{"formula": "wurtzite GaN", "sg": "P6₃mc, no. 186", "case": "interstitial iron, defect charge +1, spin moment 3 μB, concentration 1·10²⁰ cm⁻³, neglecting scattering by free electrons and holes", "xc": "HSE06 (partly with r²SCAN force constants) + T-matrix and Boltzmann transport", "remark": "the same calculation in r2SCAN missed its lab check on dopants that give free carriers; the defect's scattering is probably a little low; leaves out scattering by the defect's spin or reorientation", "mean phonon-defect scattering rate (1 THz) [ns⁻¹]": 0.11, "mean phonon-defect scattering rate (1.5 THz) [ns⁻¹]": 0.63, "mean phonon-defect scattering rate (2 THz) [ns⁻¹]": 2.5, "mean phonon-defect scattering rate (3 THz) [ns⁻¹]": 27, "mean phonon-defect scattering rate (4 THz) [ns⁻¹]": 150, "mean phonon-defect scattering rate (6 THz) [ns⁻¹]": 91}
{"formula": "4H-SiC", "case": "manganese substitutional on carbon, polytype 4H, k site, charge state +1, 2 unpaired e⁻, off-site Mn_i-V_C-like configuration, carrier scattering excluded, N_def = 1E20/cm³", "xc": "PBEsol (partly with r²SCAN force constants) + T-matrix and Boltzmann transport", "remark": "the same calculation in r2SCAN missed its lab check on dopants that give free carriers; the defect's scattering is probably a little low; leaves out scattering by the defect's spin or reorientation; from a small supercell, whose images affect the defect strongly", "mean phonon-defect scattering rate (2 THz) [ns⁻¹]": 0.84, "mean phonon-defect scattering rate (3 THz) [ns⁻¹]": 7.9, "mean phonon-defect scattering rate (4 THz) [ns⁻¹]": 190, "mean phonon-defect scattering rate (6 THz) [ns⁻¹]": 200, "mean phonon-defect scattering rate (8 THz) [ns⁻¹]": 180, "mean phonon-defect scattering rate (12 THz) [ns⁻¹]": 150}